{"formula": "Al(CH3)3 adsorbed on Al/Ni-terminated NiAl(110) precovered with 3.2 PF3 per nm²", "case": "0.94 nm² cell", "xc": "rev-vdW-DF2", "remark": "it may split as it lands", "shortest bond from adsorbate Al to surface Ni [Å]": 2.49, "shortest bond from adsorbate Al to surface Al [Å]": 2.84, "shortest bond from adsorbate C to surface Al [Å]": 2.16, "longest Al-C bond length within the adsorbate [Å]": 2.23}